Calculated properties

1. triclinic Tl3InH4S4 (P1): r2SCAN+D3(BJ) (remark: doubtful: the cell and its end members may not have kept one structure) energy of mixing from InHS and TlHS in the P-1 structure -8.783 meV/atom
2. tetragonal Mg3AuAg2 (P4/mmm): MS-PBEl volume 17.9 Å³ per atom